an O vacancy near the interface of amorphous Al2O3 on monolayer WSe2, 2.1 Å into the amorphous Al2O3 from interface 2, at a site bonded to 3 Al / HISS (remark: one site in one model; one charge is only metastable; the same calculation in HSE06 missed its lab check) / (+1/0) charge transition level above the VBM of monolayer WSe2: -0.22 eV
gaseous BaS, name: barium monosulfide / binary-encounter-Bethe (BEB) theory on G0W0 levels//ωB97X-D3(BJ) (remark: not checked against measurements; too low, as an outer core shell is left out) / total EI cross section (8 eV): 4.32 Å² / total EI cross section (10 eV): 7.80 Å² / total EI cross section (12 eV): 10.4 Å² / total EI cross section (15 eV): 13.0 Å² / total EI cross section (20 eV): 15.6 Å² / total EI cross section (30 eV): 17.3 Å²
gas-phase protolysis MoCp2Cl2 + HI → MoCpCl2I + CpH / PW6B95-D3(BJ)//ωB97X-D3(BJ) (remark: the same calculation in ωB97M-V missed its lab check on activation energies) / TS enthalpy at 298 K vs. separated reactants (triplet path, step 2 of 2): 133.2 kJ mol⁻¹
B1 magnesium monoxide, Tc(Mg), charge +1, spin 1, about D4h symmetry, nucleus: Tc with 6 O at 2.05 to 2.12 Å, part of the defect and with the most spin / r²SCAN on HSE06 geometries (remark: not checked against measurements) / ⁹⁹Tc nuclear quadrupole coupling constant (NQCC), eQV_zz/h: -41.2 MHz
bond-breaking step H2O* → OH* + hydrogen adatom on molybdenum (110) with a preadsorbed CO density of 12.5 nm⁻², 1.12 nm² cell / rev-vdW-DF2 (remark: not checked against measurements) / energy change of the surface reaction, each species adsorbed on its own: -0.99 eV
GeTe (germanium(II) telluride) in No. 160, polar rhombohedral structure, in biaxial tension in (10-10), equal strains in the plane, free along its normal / r2SCAN (remark: past the first instability in r2SCAN) / strain energy at 6% biaxial strain: 30.7 meV/atom / strain energy at 8% biaxial strain: 50.5 meV/atom / strain energy at 10% biaxial strain: 73.3 meV/atom / strain energy at 12% biaxial strain: 98.1 meV/atom / strain energy at 14% biaxial strain: 124.4 meV/atom / strain energy at 16% biaxial strain: 151.5 meV/atom
beta-trisilicon tetranitride, O(N)–O(i) complex, on the N site with 3 Si neighbours at a mean 1.73 Å, net spin 1 μB at charge 0 and 0 μB at charge -1 / HSE06 / (-1/0) acceptor level above the valence band: 1.29 eV / (-1/0) acceptor level below the conduction band: 4.47 eV
clean GaN(10-10) surface, ordered monolayer of the amine C6H7N (R-NH2 → RNH2*, R = phenyl), 3.04 molecules per nm², 1 per cell / rev-vdW-DF2 (remark: this kind of calculation missed its lab check; such tilts were far too large; protons moved, so the layer isn't quite the equation's product) / inclination of the molecular tails to the surface normal: 61 deg